Simulation summary

formula; symmetry; theory; result
tetragonal Ru2MnSc; P4/mmm; r2SCAN meta-GGA; states at the Fermi level 0.69 per eV per atom
Li3YSc2Se6; C2/m; r2SCAN meta-GGA; "field gradient Vzz (Y) 0.80 ×10²¹ V/m²; field gradient's asymmetry (Y) 0.35; field gradient Vzz (Sc) -0.185 ×10²¹ V/m²; field gradient's asymmetry (Sc) 0.43; quadrupole coupling size (Sc) 0.983 MHz; highest NQR line (Sc) 0.207 MHz"